Calculated properties

## ScSbSe₃ (P2₁/m, no. 11), +2% uniaxial strain along [100]
rVV10 results
volume: 27.4 Å³ per atom

## ZnInPS (R3m, no. 160)
r²SCAN results
volume: 22.9 Å³ per atom

## Mg2BrI3 (Pm), +3% uniaxial strain along [010]
rVV10 results
volume: 33.5 Å³ per atom

## ScAgZnAl (F4̄3m, no. 216), +1% biaxial strain in the (001) plane
OFR2 results
volume: 16.7 Å³ per atom